LDA predicts that Ag on the Cu site in YbCuSb in #194 (1 out of 8) (remark: doubtful) has a density of electronic states g(E) within roughly 0.4 eV on either side of the Fermi level of 0.096 states/eV per atom.
r2SCAN+SOC predicts that Ca3Pt6B2Si in #12 has a density of electronic states g(E) within roughly 0.4 eV on either side of the Fermi level of 0.321 states/eV per atom.
r2SCAN gives the (11-20) face of Pd2AgCuIn in #160 (thickness t = 8.7 Å) (remark: doubtful: the cells may differ in a second way, such as a distortion that only some of them made, so their differences needn't come from the stated change) a vacuum work function of 4.29 eV.
r2SCAN gives La on the Sc site in ScNbC2 in #194 (1 out of 8) a density of electronic states g(E) within roughly 0.4 eV on either side of the Fermi level of 0.278 states/eV per atom.